Compound; Space group; Functional; Remark; Formation energy referenced to the R-3 phases of Sn2O3 and Ge2O3 [meV per atom]
SnGeO3; R-3; r2SCAN+rVV10; doubtful: two programs disagree under rev-vdW-DF2; 92.42